DFT results

When the CH<sub>3</sub>CHCH<sub>2</sub>* → CH<sub>3</sub>CHCH* + H* step on the Ni-terminated δ-Ni<sub>2</sub>Si(100) slab (axes b < a < c) is calculated with harmonic transition-state theory on r2SCAN+rVV10//rev-vdW-DF2 (remark: the same calculation in rev-vdW-DF2 missed its lab check on barriers), the 200 °C forward rate constant, log10(k/s⁻¹) is 4.6, the 300 °C forward rate constant, log10(k/s⁻¹) is 6.0, the 400 °C forward rate constant, log10(k/s⁻¹) is 7.1, the log10 of the reverse rate coefficient in s⁻¹ per surface site at 300 °C, for unit coverages of the reacting species is 8.9 and the log₁₀ of the surface reaction probability per collision from the gas phase at 300 °C is 0.0.